{"compound": "NaIn3Se3", "space_group": "Pnnm", "method": "hybrid DFT (HSE06)", "calculated min. direct gap [eV]": 1.34}
{"compound": "Cu2ZnSiTe4", "space_group": "Pc", "experiment": "Cu2ZnSiTe4 (stannite, I-42m): band gap 1.47 eV (300 K, direct); Cu2ZnSiTe4 (tetragonal): density 5.795 g/cm³ (from X-ray cell); Cu2ZnSiTe4 (tetragonal, I-42m): band gap 1.47 eV", "method": "hybrid DFT (HSE06)", "calculated min. direct gap [eV]": 1.65, "calculated E_gap with SO coupling [eV]": 1.26, "crystal density [g/cm^3]": 5.63, "energy relative to competing phases [meV atom⁻¹]": -10}
{"compound": "RbZnGaSb2O8", "space_group": "P42/m", "method": "hybrid DFT (HSE06)", "calculated min. direct gap [eV]": 3.45}
{"compound": "CsLiUSe3", "space_group": "Cmcm", "method": "hybrid DFT (HSE06)", "calculated min. direct gap [eV]": 2.59}
{"compound": "Al5O6(AsO4)", "space_group": "Pmn21", "method": "hybrid DFT (HSE06)", "calculated min. direct gap [eV]": 5.75}
{"compound": "Rb2HfSi3O9", "space_group": "P63/m", "method": "hybrid DFT (HSE06)", "calculated min. direct gap [eV]": 6.88}
{"compound": "CsMoSb", "space_group": "P63/m", "method": "hybrid DFT (HSE06)", "calculated min. direct gap [eV]": 0.41}
{"compound": "TiW2O5(PO4)2", "space_group": "P21", "method": "r2SCAN+U", "calculated min. direct gap [eV]": 0.43}
{"compound": "α-GeTe", "space_group": "R3m", "method": "hybrid DFT (HSE06)", "calculated min. direct gap [eV]": 0.98}
{"compound": "Cd2TeS", "space_group": "P3m1", "method": "hybrid DFT (HSE06)", "calculated min. direct gap [eV]": 0.89, "calculated E_gap with SO coupling [eV]": 0.60}
{"compound": "Mg2P2Se6", "space_group": "C2/m", "method": "hybrid DFT (HSE06)", "calculated min. direct gap [eV]": 3.03, "calculated E_gap with SO coupling [eV]": 3.02, "crystal density [g/cm^3]": 3.61, "energy relative to competing phases [meV atom⁻¹]": -94}
{"compound": "CuGaCl4", "space_group": "P-42c", "method": "r2SCAN+rVV10", "calculated min. direct gap [eV]": 2.39}
{"compound": "LaGdCl6", "space_group": "R3", "method": "hybrid DFT (HSE06)", "calculated min. direct gap [eV]": 6.30}
{"compound": "Ca2Sb2O7", "space_group": "P21", "method": "hybrid DFT (HSE06)", "calculated min. direct gap [eV]": 2.15, "crystal density [g/cm^3]": 5.12, "energy relative to competing phases [meV atom⁻¹]": 109}
{"compound": "Ni2Mo3O11", "space_group": "P-1", "method": "r2SCANh", "calculated min. direct gap [eV]": 3.29, "calculated E_gap with SO coupling [eV]": 3.25, "crystal density [g/cm^3]": 4.95, "energy relative to competing phases [meV atom⁻¹]": 41}
{"compound": "Zn2NiFe3O8", "space_group": "C2/m", "method": "r2SCANh", "calculated min. direct gap [eV]": 1.69, "crystal density [g/cm^3]": 5.52, "energy relative to competing phases [meV atom⁻¹]": 25}